Q: What does r²SCAN, at 300 K with vibrations give for FeAl2N3 (iron aluminum nitride) in I-4m2, no. 119?
A: The V(300 K) from r2SCAN with phonon contributions is 10.76 A^3/atom.

Task: estimate the r²SCAN+rVV10 result for CaPb3Se3S in Pm-3m.
Answer: E_f -1.07 eV/atom

Q: What does hybrid DFT (HSE06) give for KNiF5 (potassium nickel fluoride) in Pna21, no. 33?
A: The computed band-gap energy is 3.55 eV.

Q: What does DFT (r2SCAN) give for LaY3Sb4 (lanthanum yttrium antimonide) in Pm-3m, no. 221?
A: The magnetic moment per atom is 0.00 μB per atom.

Task: estimate the BEEF-vdW result for BaReOs3Si4 (barium rhenium osmium silicide) in Cm, no. 8.
Answer: E_f -0.30 eV/atom

Q: What does HSE06, on the structure from r²SCAN+U give for MnV5O12 (manganese vanadium oxide) in P1, no. 1?
A: The electronic part of the relative permittivity (εel) is 7.93.

Q: What does DFT (r2SCAN) give for the (001) face of Cd2Ge2AsP3 in C2, no. 5?
A: The surface energy per unit area is 0.75 J/m².

Task: estimate the DFT (r2SCAN) result for the Ba-Ir-Sn compound BaIr2Sn2 in P4/nmm, no. 129.
Answer: E_f -0.48 eV/atom

Q: What does DFT (r2SCAN) give for Hf4TiAl3C7 (hafnium titanium aluminum carbide) in P3m1, no. 156?
A: The bulk modulus B is 217 GPa.

Q: What does DFT-PBEsol give for Be5Si3 (beryllium silicide) in P3m1, no. 156?
A: The G-modulus is 29 GPa and the Young's modulus of elasticity is 77 GPa.

Q: What does DFT (r2SCAN) give for Zn16SnP12 in C2/c?
A: The V/N is 19.0 A^3/atom.

Task: estimate the DFT (r2SCAN) result for the (111) face of WFeGe (tungsten iron germanide) in F-43m, no. 216 (no spin) (remark: may be polar).
Answer: surface energy per unit area 2.72 J/m²